First-principles data

- low-density a-InGaZnO4 model with ρ = 5.53 g·cm⁻³, Zn atom (neighbours O at 1.94, 1.97, 2.04, 2.18 and 2.26 Å; nearest metal Zn at 2.81 Å; 4.53 Å from the defect) at an O vacancy (charge +1; the missing O was bonded to 1 In, 1 Ga and 1 Zn; nearest metals Ga at 1.9 Å, In at 2.1 Å, Zn at 2.7 Å, Zn at 2.8 Å and Zn at 3.4 Å): HSE06 on r²SCAN geometries (remark: not checked against measurements; a learned potential made the glass; it may ionize in a larger cell; the isotropic part lacks core polarization; this form is never the stable one in HSE06) Fermi contact term a_iso for ⁶⁷Zn 23.7 MHz, smallest-magnitude principal value of the ⁶⁷Zn hyperfine tensor 22.7 MHz, ⁶⁷Zn HFC tensor principal value of intermediate magnitude 23.0 MHz, zinc-67 principal hyperfine parameter A of largest magnitude 25.4 MHz
- amorphous mixed oxide of indium, gallium and zinc in the atomic proportions 1:1:2, Zn atom (neighbours O at 1.87, 1.90 and 1.93 Å; nearest metal Ga at 2.86 Å; 1.94 Å from the defect) at an O vacancy (charge +1; the missing O was bonded to 2 In and 2 Zn; nearest metals Zn at 1.9 Å, In at 2.0 Å, In at 2.5 Å, Zn at 3.0 Å and Ga at 3.4 Å): HSE06 on r²SCAN geometries (remark: not checked against measurements; a learned potential made the glass; the isotropic part lacks core polarization; this form is never the stable one in HSE06) Fermi contact term a_iso for ⁶⁷Zn 28.6 MHz, smallest-magnitude principal value of the ⁶⁷Zn hyperfine tensor 22.2 MHz, ⁶⁷Zn HFC tensor principal value of intermediate magnitude 23.6 MHz, zinc-67 principal hyperfine parameter A of largest magnitude 39.9 MHz